Ag2MgGeSe4 (space group I-42m) | r2SCAN, averaged at 300 K | average hole effective mass 0.921 m0
ZrCuSiAs-type LaZnAsO (space group P4/nmm) | a calculation of effective masses (r2SCAN on HSE06's structure, without spin-orbit coupling) | average hole effective mass 0.44 m0 | m*_DOS,e 0.34 m0 | smallest principal value of the conduction-band effective mass tensor 0.19 m0 | electron effective mass in the heaviest direction 1.23 m0 | energy separation to the next conduction band at the CBM 0.73 eV | m*_DOS,h 1.66 m0
CdBiAsBr2 (space group No. 156) | r2SCAN, averaged at 300 K | average hole effective mass 0.68 m0
YSI (space group No. 59) | r2SCAN+D4, averaged at 300 K | average hole effective mass 0.98 m0
zinc telluride (ZnTe) (space group No. 181) | r2SCAN+rVV10, averaged at 300 K | average hole effective mass 0.32 m0; vs experimental value: ZnTe (phase not stated): hole mass 0.6 m_e (300 K, zincblende and wurtzite not distinguished)
LiCaBi intermetallic (space group No. 62) | a calculation of effective masses (r2SCAN on HSE06+D3's structure, without spin-orbit coupling) | average hole effective mass 0.21 m0 | m*_DOS,e 0.91 m0 | smallest principal value of the conduction-band effective mass tensor 0.23 m0 | electron effective mass in the heaviest direction 1.04 m0 | energy separation to the next conduction band at the CBM 0.56 eV | m*_DOS,h 0.29 m0
wurtz-stannite SnCdLi2S4 | r2SCAN+rVV10, averaged at 300 K | average hole effective mass 1.71 m0
TeI2 (space group No. 12) | r2SCAN+rVV10, averaged at 300 K | average hole effective mass 0.91 m0
thallium indium sulfide (TlInS2) (space group No. 140) | a calculation of effective masses (r2SCAN on HSE06+D3's structure, without spin-orbit coupling) | average hole effective mass 0.53 m0 | m*_DOS,e 0.43 m0 | smallest principal value of the conduction-band effective mass tensor 0.28 m0 | electron effective mass in the heaviest direction 0.55 m0 | energy separation to the next conduction band at the CBM 2.13 eV | m*_DOS,h 0.63 m0
lithium scandium oxide (LiScO2) (space group No. 141) | a calculation of effective masses (r2SCAN on HSE06's structure, without spin-orbit coupling) | average hole effective mass 1.55 m0 | m*_DOS,e 0.89 m0 | smallest principal value of the conduction-band effective mass tensor 0.56 m0 | electron effective mass in the heaviest direction 2.33 m0 | energy separation to the next conduction band at the CBM 1.22 eV | m*_DOS,h 5.56 m0
Ga3SbSe2Br2 (space group No. 44) | a calculation of effective masses (r2SCAN on HSE06's structure, without spin-orbit coupling) | average hole effective mass 0.32 m0 | m*_DOS,e 0.55 m0 | smallest principal value of the conduction-band effective mass tensor 0.18 m0 | electron effective mass in the heaviest direction 2.00 m0 | energy separation to the next conduction band at the CBM 0.94 eV | m*_DOS,h 1.19 m0
potassium tin tantalum oxide (KSn2Ta3O10) (space group No. 123) | r2SCAN, averaged at 300 K | average hole effective mass 0.65 m0